Calculations on the 193Ir Mössbauer spectrum of Ni₂IrPd (#123) with r2SCAN yield an isomer shift against Ir metal (Ir) of 0.68 mm/s.
Calculations on the 193Ir Mössbauer spectrum of MnRh₄Ir (#65) with r2SCAN yield an isomer shift against Ir metal (Ir) of 0.79 mm/s.
Calculations on the 193Ir Mössbauer spectrum of YScIrAg (#216) with r2SCAN yield an isomer shift against Ir metal (Ir) of 1.84 mm/s and a quadrupole splitting (Ir) of 0.00 mm/s.
With r2SCAN, we obtain for the 193Ir Mössbauer spectrum of CaBiIrO6 (P-31c) an isomer shift against Ir metal (Ir) of 1.02 mm/s.
Calculations on the 193Ir Mössbauer spectrum of ScIrZn₂ (#59) with r2SCAN yield an isomer shift against Ir metal (Ir) of 0.64 mm/s.
Calculations on the 193Ir Mössbauer spectrum of IrZn6 (Fm-3m) with r2SCAN yield an isomer shift against Ir metal (Ir) of -1.15 mm/s and a quadrupole splitting (Ir) of 0.00 mm/s.
Calculations on the 193Ir Mössbauer spectrum of Mg₈IrAg₂ (#71) with r2SCAN yield an isomer shift against Ir metal (Ir) of 0.08 mm/s.
Calculations on the 193Ir Mössbauer spectrum of Ti3IrN (Cmcm) with r2SCAN yield an isomer shift against Ir metal (Ir) of 2.02 mm/s.
Calculations on the 193Ir Mössbauer spectrum of Ba₂Ir₂Ga₅ (#123) with r2SCAN yield an isomer shift against Ir metal (Ir) of 0.41 mm/s.
Calculations on the 193Ir Mössbauer spectrum of NbVNiIr (#47) with r2SCAN yield an isomer shift against Ir metal (Ir) of 1.69 mm/s.
With r2SCAN, we obtain for the 193Ir Mössbauer spectrum of KBa₂IrO₄ (#139) an isomer shift against Ir metal (Ir) of 0.92 mm/s.
Calculations on the 193Ir Mössbauer spectrum of Ba2MnIr3O12 (R-3m) with r2SCAN yield an isomer shift against Ir metal (Ir) of 0.28 mm/s.
With r2SCAN, we obtain for the 193Ir Mössbauer spectrum of Ag2IrO5 (C2/c) an isomer shift against Ir metal (Ir) of 0.95 mm/s.
Calculations on the 193Ir Mössbauer spectrum of CoIrSi (#129) with r2SCAN yield an isomer shift against Ir metal (Ir) of -0.85 mm/s.
With r2SCAN, we obtain for the 193Ir Mössbauer spectrum of ZrIr (#11) an isomer shift against Ir metal (Ir) of 1.59 mm/s.
With r2SCAN, we obtain for the 193Ir Mössbauer spectrum of La8RuRh2Ir (P2/m) an isomer shift against Ir metal (Ir) of 3.70 mm/s.